Tl2WO4 (space group P-1) / r2SCAN+U / density: 8.52 g/cm³ / energy above competing phases: -30 meV/atom [measured: Tl2WO4 (hexagonal): density = 7.854 g/cm³]
(30-1) BeS surface (space group P2_1) / DFT (r2SCAN) / surface energy: 0.57 J/m²
KAl11O16F2 (space group R-3m) / DFT (r2SCAN) / net moment: 0.00 μB per atom
Rb2MgZn2Si2H12 (space group R-3m) / hybrid DFT (HSE06) / computed band gap: 3.88 eV
Ba2SrO2(O2) (space group P4/nmm) / r2SCAN, of the electrons alone, at long wavelengths / birefringence: 0.074 / refractive index: 1.911
Mg6Pd5HfBr36 (space group P321) / DFT (r2SCAN) / net moment: 0.00 μB per atom
Hf2Be3Bi (space group R-3m) / r2SCAN+rVV10 / density: 9.62 g/cm³ / energy above competing phases: 137 meV/atom / cohesive energy: 4.73 eV/atom / states at Fermi level: 0.65 per eV per atom
Li8Sr8Mg2Ga8Al13SiN31 (space group P1), neutral Ga vacancy, Ga-rich / DFT (r2SCAN) / defect formation energy: 1.15 eV
(111) antifluorite Rb2Te surface / band alignment in G0W0 (on r2SCAN's bands) / ionisation energy by G0W0: 4.80 eV / electron affinity by G0W0 at the most stable face: 1.09 eV [measured: Rb2Te (phase not stated): ionisation energy = 3.7 eV (photoemission threshold), electron affinity = 0.5 eV]
wurtzite-stannite Cu2MgSiSe4 / hybrid DFT (HSE06) / computed least direct gap: 2.10 eV / computed band gap with spin-orbit coupling: 2.07 eV
LuTi8O6 (space group P2/m) / DFT (r2SCAN) / volume: 12.6 Å³ per atom
LaGeBi2 (space group Pmma) / optB86b-vdW / density: 8.65 g/cm³ / energy above competing phases: 123 meV/atom / states at Fermi level: 0.41 per eV per atom
ordered In0.8Ga0.2As (space group P2_1) / hybrid DFT (HSE06) / energy of formation: -0.36 eV per atom
(001) Cs2SrTa2O7 surface (space group I4/mmm) / r2SCAN+rVV10 / ionization potential: 3.12 eV
Ta5Se2 (space group I4/mmm) / optB86b-vdW / density: 13.43 g/cm³ / energy above competing phases: 3 meV/atom / states at Fermi level: 0.64 per eV per atom
FeRuRhGe (space group F-43m) / DFT (r2SCAN) / shear modulus: 86 GPa / Young's modulus: 228 GPa
SrHfF6 (space group Fm-3m) / DFT (r2SCAN) / shear modulus: 19 GPa / Young's modulus: 51 GPa
pyrochlore Dy2Pd2O7 / DFT (r2SCAN) / density: 8.30 g/cm³ / energy above competing phases: -110 meV/atom
(20-1) K2SbOF5 surface (space group Cm) / r2SCAN+rVV10 / surface energy: 0.28 J/m²
Ba2GaRhSe5 (space group P-1) / DFT (r2SCAN) / volume: 27.8 Å³ per atom
La3BeAlO7 (space group P63), (11-20) surface / DFT (r2SCAN) / adsorption energy of whole CH4 in r2SCAN: -0.23 eV
Yb(OH)Cl (space group P6_3mc) / hybrid DFT (HSE06) / computed least direct gap: 2.43 eV / computed band gap with spin-orbit coupling: 1.76 eV
(010) BaBeO2 surface (space group Cmce) / DFT (r2SCAN) / ionization potential: 4.61 eV
Sc2MnB6 (space group Pbam) / DFT (r2SCAN) / largest atomic moment: 1.63 μB / magnetisation: 0.00 T / size of the spin polarisation at Fermi level: 0.00 % / lead of parallel spins over the best other order: -52 meV per magnetic atom